* La2FeNi3As4 (lanthanum iron nickel arsenide) (#115): r2SCAN ρλ product along the least favorable axis 59.1 ×10⁻¹⁶ Ω m²
* Cs3MgSn2Cl9 (P-3m1): r2SCAN+rVV10 shifted to the HSE06 gap direct absorption onset at α = 1 μm⁻¹ 3.17 eV, computed onset energy in excess of the band gap Eg 0.04 eV, direct absorption onset at α = 10 μm⁻¹ 3.54 eV, absorption coefficient at 589 nm from direct transitions 0.00 per μm, limiting efficiency of a 0.5-micrometre-thick solar cell based on the direct absorption spectrum 2.9 %
* V-Rh-Pd compound V2RhPd3 (#25): r2SCAN electron occupation of the 3d subshell per vanadium atom 3.7, centre of gravity of the occupied V 3d states with respect to the Fermi energy -1.85 eV, electron occupation of the 4d subshell per rhodium atom 8.3, centre of gravity of the occupied Rh 4d states with respect to the Fermi energy -2.72 eV, electron occupation of the 4d subshell per palladium atom 9.2, centre of gravity of the occupied Pd 4d states with respect to the Fermi energy -3.38 eV
* AgPt2Te3 (P-3m1): r2SCAN bulk modulus 52 GPa
* Sr2In7Si (strontium indium silicide) (#115): r2SCAN plasma frequency ωp 4.07 eV, square root of the mean-square Fermi velocity 8.32 ×10⁵ m/s, interconnect figure of merit ρλ 27.7 ×10⁻¹⁶ Ω m², minimum plasma energy ħω_p 1.45 eV, plasma frequency along the direction where it is highest 4.87 eV, ρλ product along the best axis 19.8 ×10⁻¹⁶ Ω m²
* ordered La3In0.8Al0.2 (#123): r2SCAN net magnetic moment μ 0.18 Bohr magnetons per atom
* PtIn2Bi2Se2 (C2/m): r2SCAN+rVV10 elastic tensor component C44 20.8 GPa, elastic tensor component C55 29.7 GPa, elastic tensor component C66 14.7 GPa, elastic tensor component C15 18.4 GPa, elastic tensor component C25 -2.5 GPa, elastic tensor component C35 15.8 GPa
* HfZrTiIn (P4/nmm): r2SCAN electron occupation of the 5s subshell per indium atom 1.1, centre of gravity of the occupied In 5s states with respect to the Fermi energy -6.32 eV, electron occupation of the 5p subshell per indium atom 2.6, centre of gravity of the occupied In 5p states with respect to the Fermi energy -2.48 eV
* Mg3IrSi3 (C2/m): r2SCAN reflectance at 450 nm 50 %, reflectance at 550 nm 48 %, reflectance at 633 nm 49 %, reflectance at 650 nm 49 %
* C12H14N2O (#2): r2SCAN+rVV10 E(VB) − E(VB−1) 0.00 eV
* Mg-V-Ga compound MgV2Ga4 (#139): r2SCAN average net Bader charge per Mg atom 1.62 e, average net Bader charge per V atom 0.70 e, average net Bader charge per Ga atom -0.76 e
* Fr2KEuBr6 (Fm-3m): r2SCAN+rVV10 Eu–Br nearest-neighbor distance 2.82 Å, K–Br nearest-neighbor distance 3.06 Å, Fr–Br nearest-neighbor distance 4.16 Å